Simulation summary

When HgInCl (space group I4/mmm) is calculated with HSE, the theoretical band gap with spin-orbit coupling is 0.00 eV.

When SrPd₃Zn₉ (space group C2/m, no. 12) is calculated with r²SCAN, the electrons per atom (filled shells, Pd 4d) is 9.6, the band centre from the Fermi level (filled shells, Pd 4d) is -3.45 eV, the electrons per atom (filled shells, Zn 3d) is 10 and the band centre from the Fermi level (filled shells, Zn 3d) is -7.55 eV.

We ran r²SCAN on La₃Pd₃Ge (space group Imm2, no. 44) and found that its field gradient Vzz (Ge) is -6.36 ×10²¹ V/m², its field gradient's asymmetry (Ge) is 0.16, its quadrupole coupling size (Ge) is 30.2 MHz and its highest NQR line (Ge) is 5.02 MHz.

When Ba₃CaS₄ (space group Cmmm, no. 65) is calculated with r²SCAN+rVV10, the bulk modulus is 49 GPa.

We ran r²SCAN+rVV10 on K6TaAs4 (space group P63mc) and found that its net magnetic moment is 0.09 μB per atom.

When Nb3W5 (space group Im-3m) is calculated with r²SCAN, the mean Bader basin volume (Nb) is 13.9 Å³ and the mean Bader basin volume (W) is 18.1 Å³.

When rock-salt NdS is calculated with r²SCAN, the interband ε2 (0.5 eV) is 3.8, the interband ε2 (0.75 eV) is 1.5, the interband ε2 (1 eV) is 0.96, the interband ε2 (1.25 eV) is 0.89, the interband ε2 (1.5 eV) is 0.79 and the interband ε2 (2 eV) is 0.74.

We ran r²SCAN on CuScSnS₃ (space group P2₁/m, no. 11) and found that its electrons per atom (filled shells, Cu 3d) is 9.7, its band centre from the valence band top (filled shells, Cu 3d) is -2.33 eV, its electrons per atom (filled shells, Sc 3d) is 1.7, its electrons per atom (filled shells, Sn 5s) is 1.9, its band centre from the valence band top (filled shells, Sn 5s) is -5.91 eV and its electrons per atom (filled shells, Sn 5p) is 1.5.

When W₃Pt₁₁ (space group Amm2, no. 38) is calculated with r²SCAN, the volume is 15.2 Å³ per atom.

We ran r²SCAN on SrMgIrGe₂ (space group I-4m2, no. 119) and found that its states at the Fermi level per eV per atom of its element (Sr 4d) is 0.55, its states at the Fermi level per eV per atom of its element (Ir 5d) is 1.13, its states at the Fermi level per eV per atom of its element (Ge 4s) is 0.046 and its states at the Fermi level per eV per atom of its element (Ge 4p) is 0.55.

When YScHf₂N₄ (space group Imma, no. 74) is calculated with r²SCAN, the reflectance (450 nm) is 3 %, the reflectance (550 nm) is 75 %, the reflectance (633 nm) is 89 % and the reflectance (650 nm) is 90 %.

We ran r²SCAN+U+rVV10 on NiCrCl₆ (space group P-31m, no. 162) and found that its mean Bader charge (Ni) is 1.14 e, its mean Bader charge (Cr) is 1.67 e and its mean Bader charge (Cl) is -0.47 e.

We ran r²SCAN on Ba₈Bi₄O₁₇ (space group Cm, no. 8) and found that its gap slope with pressure is -18.6 meV/GPa, its theoretical gap slope with log volume is 1.34 eV, its theoretical least direct gap slope with log volume is 1.34 eV and its hydrostatic bulk modulus is 72.1 GPa.

We ran r²SCAN on Cu₃B₇O₁₃Cl (space group F-43c, no. 219) and found that its density is 3.99 g/cm³.

We ran r²SCAN+rVV10 on Y₆SnAs₂Te₃ (space group C2/m, no. 12) and found that its permittivity at 633 nm (ε1) is 6.0 and its permittivity at 633 nm (ε2) is 7.7.

When RbTlPbF4 (space group I4mm) is calculated with r²SCAN, the energy above hull is 69 meV/atom, the cohesive energy is 3.71 eV/atom, the density is 6.61 g/cm³ and the formation energy with spin-orbit coupling is -2.332 eV/atom.

We ran r²SCAN + spin-orbit coupling on Sr₃Se₂I₂ (space group C2/m, no. 12) and found that its r2SCAN gap with the coupling is 3.03 eV.

When ThBr₃Cl (space group C2/m, no. 12) is calculated with r²SCAN+rVV10 shifted to the HSE06 gap, the onset of direct absorption at 1 per μm is 4.57 eV, the theoretical onset above band gap is 0.35 eV, the onset of direct absorption at 10 per μm is 4.79 eV, the direct absorption at 589 nm is 0.00 per μm and the efficiency of an ideal solar cell 0.5 μm thick by direct absorption is 0.0 %.

We ran r²SCAN + spin-orbit coupling on C15H14O2S (space group P-1) and found that its valence spin splitting is 0.00 meV, its valence spin splitting coefficient α is 0.00 eV Å, its conduction spin splitting is 0.00 meV and its conduction spin splitting coefficient α is 0.00 eV Å.

When V₂O₃F (space group Cmcm, no. 63) is calculated with r²SCAN+U, the elastic constant (C11) is 450 GPa, the elastic constant (C12) is 76.9 GPa, the elastic constant (C13) is 98.3 GPa, the elastic constant (C22) is 122 GPa, the elastic constant (C23) is 144 GPa and the elastic constant (C33) is 315 GPa.

We ran HSE on Sn₂P₂S₆ (space group C2/m, no. 12) and found that its theoretical least direct gap is 1.83 eV, its theoretical band gap with spin-orbit coupling is 1.62 eV and its theoretical least direct gap with spin-orbit coupling is 1.81 eV.

We ran r²SCAN on Sr₂PdPtN (space group P4/mmm, no. 123) and found that its colour CIELAB (L*) is 78, its colour CIELAB (a*) is -1, its colour CIELAB (b*) is 2 and its colour CIELAB (C*) is 2.

When Rh6AuGa5 (space group Cmmm) is calculated with r²SCAN, the resistivity times mean free path along worst axis is 22.9 ×10⁻¹⁶ Ω m².

We ran r²SCAN+rVV10 on C₁₁H₉FN₂O₅ (space group P-1, no. 2) and found that its nearest neighbours (H–O) is 0.98 Å, its nearest neighbours (H–N) is 1.02 Å, its nearest neighbours (C–H) is 1.08 Å, its nearest neighbours (C–O) is 1.23 Å, its nearest neighbours (C–F) is 1.33 Å and its nearest neighbours (C–C) is 1.35 Å.

When TiVAt6 (space group P-31m) is calculated with r²SCAN+rVV10, the formation energy is -0.60 eV per atom.

When KAuUTe₃ (space group Cmcm, no. 63) is calculated with r²SCAN+rVV10, the energy above hull is 0.0 meV/atom, the cohesive energy is 3.97 eV/atom, the density is 7.41 g/cm³ and the formation energy with spin-orbit coupling is -0.920 eV/atom.

When BaAuF₆ (space group C2/m, no. 12) is calculated with r²SCAN, the electron density of states mass is 20 m_e, the effective density of conduction states at 300 K is 2.2e+21 per cm³, the distance to the next conduction band of its spin is 0.59 eV, the hole density of states mass is 32 m_e, the effective density of valence states at 300 K is 4.5e+21 per cm³ and the distance to the next valence band of its spin is 0.88 eV.

We ran r²SCAN on Hf₃IrPd₂Al₃ (space group P-62m, no. 189) and found that its theoretical band gap with spin-orbit coupling is 0.00 eV.

We ran r²SCAN+rVV10 on KIBr₄ (space group I4/mcm, no. 140) and found that its electrons per atom (filled shells, K 3p) is 6.0, its band centre from the valence band top (filled shells, K 3p) is -11.82 eV, its electrons per atom (filled shells, I 5p) is 4.1, its electrons per atom (filled shells, Br 4p) is 5.4 and its band centre from the valence band top (filled shells, Br 4p) is -1.17 eV.

When La₂Zn₅Al₃ (space group Ibam, no. 72) is calculated with r²SCAN, the states at the Fermi level is 0.32 per eV per atom.

When Cu₂AsS₄ (space group I-42m, no. 121) is calculated with r²SCAN (remark: metallic, and in good metals electrons carry most of the heat), the bulk over shear modulus is 2.45, the longitudinal sound speed is 4.15 km/s, the transverse sound speed is 2.13 km/s, the mean sound speed is 2.39 km/s, the Debye temperature is 262 K and the minimum lattice thermal conductivity is 0.64 W/(m K).

We ran r²SCAN on LaAuGe (space group P6₃mc, no. 186) and found that its colour CIELAB (L*) is 73, its colour CIELAB (a*) is 5, its colour CIELAB (b*) is 0.00 and its colour CIELAB (C*) is 5.